Computed values

V₅C₄N (R3̄m, #166) by PET-OMat-S (machine-learned potential) => atomic volume 9.0 Å³/atom
potassium rhenium fluoride (KReF₆) (R3̄m, #166) by DFT (PBEsol) => atomic volume 15.4 Å³/atom
InGa3PSb3 (Amm2), +1.5% biaxial strain in the (100) plane by PET-MAD-S 1.6 (machine-learned potential) => atomic volume 28.6 Å³/atom
Sc4Ni6SiGe (P-3m1), +0.8% uniaxial strain along [11-20] by DFT (PBEsol) => atomic volume 13.7 Å³/atom
Cu-Co-Ni compound Cu₃Co₄Ni₅ (Pmm2, #25), at 15 gigapascals by EAM (force field) => atomic volume 10.4 Å³/atom
cadmium platinum gallium germanide (Cd₃PtGa₃Ge₂) (P6̄2m, #189), at 3 gigapascals by DFT (PBEsol) => atomic volume 18.0 Å³/atom
aluminum indium nitride (Al₇InN₈) (P3̄m1, #164) by DFT (r2SCAN) => atomic volume 9.0 Å³/atom
Cu₂CdSiSe₂Te₂ (C2, #5), -3% uniaxial deformation along [001] by DFT (r2SCAN) => atomic volume 25.0 Å³/atom
Nb2MoIr (P4/mmm) by DFT (LDA) => atomic volume 15.9 Å³/atom
Pd-Cd-Au-Zn compound Pd₂CdAuZn (Cmcm, #63) by DFT (r2SCAN) => atomic volume 15.9 Å³/atom
TiAlRu (Pmma) by DFT (PBEsol) => atomic volume 14.8 Å³/atom
chromium ruthenium molybdenum nitride (CrRu₂MoN₄) (P3m1, #156) by DFT (r2SCAN) => atomic volume 9.6 Å³/atom
magnesium lanthanum cobalt carbide (MgLa₂CoC) (P4/mmm, #123), at 8 gigapascals by MACE-MPA-0 (machine-learned potential) => atomic volume 19.9 Å³/atom
Ru-Rh-Al compound Ru₂RhAl (P4/mmm, #123) by DFT (PBEsol) => atomic volume 13.5 Å³/atom
In₇NAs₆ (R3m, #160) by DFT (r2SCAN) => atomic volume 26.6 Å³/atom
Sb₂Si₃S₉ (P6₃/m, #176), (0001)-plane biaxial strain: +1% by r²SCAN+D3(BJ) => atomic volume 25.8 Å³/atom
In6N4PAs (P3m1), at 2 GPa by DFT (r2SCAN) => atomic volume 18.6 Å³/atom
Ta2MoSe4Te2 (P3m1) by rVV10 => atomic volume 24.7 Å³/atom
La2SnBr2 (R-3m) by rVV10 => atomic volume 36.0 Å³/atom
Ga₃B₃As₄Sb₂ (P3m1, #156), (0001)-plane biaxial strain: -2.4% by DFT (PBEsol) => atomic volume 19.0 Å³/atom
niobium vanadium silicide (NbV₂Si) (Ama2, #40), (100)-plane biaxial strain: +1% by PET-MAD-S 1.6 (machine-learned potential) => atomic volume 14.2 Å³/atom
Er-Au-Zn compound ErAuZn₄ (F4̄3m, #216) by PET-OMat-S (machine-learned potential) => atomic volume 17.3 Å³/atom
BaTaSbO₆ (P312, #149) by PET-OMAD-S (machine-learned potential) => atomic volume 15.8 Å³/atom
Mg-Pd-Zn-Cd compound Mg₆Pd₈ZnCd (Cmmm, #65) by DFT (PBEsol) => atomic volume 15.4 Å³/atom